Calculated properties

crystal & symmetry & case & functional & remark & result \\
\hline
tantalum iridium telluride & Pmn2_1 & 2D slab, thickness of 2 layers & PBE+D3(BJ) & - & work function 4.30 eV \\
WMo2S3Se3 & Cm & sheet, 1 layer & SevenNet-l3i5+D3(BJ) (machine-learned potential) & - & cleavage energy 0.55 J/m2 \\
ordered MoSe1.5Te0.5 & - & 2D slab & r2SCAN & doubtful & ionization potential 5.16 eV \\
ordered Cs0.5K1.5PbO3 & Pm & - & SevenNet-0 (machine-learned potential) & - & volume 21.0 Å³/atom \\
O3 Pb2 Zn1 & P4mm & indium-on-lead substitution (In_Pb) (site 3 of 4), dopant: In, 25% & rev-vdW-DF2 & - & net spin moment of the cell 0.972 μB; largest spin moment on one atom 0.258 μB \\
Bi2 O4 Sr1 & C2/m & 2D slab, thickness of 2 layers & PBE+D3(BJ) & - & ionization potential 4.60 eV \\
orthorhombic perovskite cadmium metastannate & - & (001) slab, 8.3 Å thin film & r²SCAN+D3(BJ) & - & ionization potential 6.88 eV \\
C4 Si3 Ta1 & P-43m & - & BLYP & doubtful: it includes the strain energy of another functional's geometry & energy of mixing from SiC and TaC in the F-43m structure 327.0 meV/atom \\
TaWN2 & Imm2 & (100) surface, 7.3 Å film & PBE & - & work function 4.56 eV \\
ordered W0.5Mo0.5N & P6_3/mmc & - & LDA & without LO-TO splitting & highest zone-center phonon 604 cm-1 \\
Ga2 In1 N6 Sc2 Y1 & Cm & - & PET-OMat-S (machine-learned potential) & - & formation energy -0.85 eV/atom \\
ordered Sn0.5Ge0.5O2 & Cmmm & (010) slab, 13.1 Å thin film & LDA & - & electron affinity 6.81 eV \\
ordered Zr0.5Ti0.5Si & P2_1/m & (100) slab, 10.3 Å thin film & LDA & doubtful: it includes the strain energy of another functional's geometry & surface energy 2.13 J/m2 \\
In4GaP3As2 & Cm & neutral Ga-on-P antisite (site 2 of 3), 30-atom cell & PBEsol+D3(BJ) & doubtful: the moment doesn't fit the electron count, so bands are partly filled on this k-mesh & net spin moment of the cell 0.872 μB; largest spin moment on one atom 0.237 μB \\
zinc-blende AlP & F-43m & (110) surface, 17.4 Å film & r2SCAN & - & electron affinity 4.43 eV \\
Cd1 Pb1 Te2 & R3m & 2D slab, thickness of 3 layers & LDA & - & cleavage energy 0.25 J/m2 \\
dicalcium nitride & R-3m & (11-20) slab, 5.4 Å thin film & PBE & - & surface energy 0.87 J/m2 \\
C1 Nb1 W1 & P3m1 & (11-20) slab, 6.2 Å thin film & PBEsol & - & density of states within about 0.2 eV of the Fermi level 0.823 states/eV per atom \\
diniobium carbide & P-3m1 & (11-20) slab, 7.8 Å thin film & LDA & doubtful: it includes the strain energy of another functional's geometry & surface energy 3.49 J/m2 \\
C1 Hf2 N2 Ti1 & P-3m1 & - & revTPSS & - & density of states within about 0.4 eV of the Fermi level 0.327 states/eV per atom \\
CdHg2SeTe2 & P3m1 & - & HSE06 & - & calculated band gap 0.20 eV \\
graphite (C) & P63/mmc & B substituting for C (site 1 of 2), under +3% of biaxial strain in the (0001) plane, 1 in 48 & HSE03 & - & calculated gap between filled and empty levels 0.000 eV \\
O6 Si2 Ti1 & C222 & neutral fluorine interstitial (F_i), 36-atom supercell, referenced to the pure elements & SevenNet-l3i5+D3(BJ) (machine-learned potential) & - & formation energy -0.73 eV \\
MnBi2Te4 & R-3m & sheet, 2 layers & r²SCAN+rVV10 & - & electron affinity 3.98 eV \\